Calculated properties

At the SevenNet-l3i5 (machine-learned potential) level, BaCsCO₃F [P6̄m2] shows a shear modulus (Hill average) of 14.96 GPa, a Young's modulus (Hill average) of 39.27 GPa, an elastic constant C11 of 61.65 GPa, an elastic constant C12 of 32.14 GPa, an elastic constant C13 of 16.53 GPa and an elastic constant C33 of 62.23 GPa.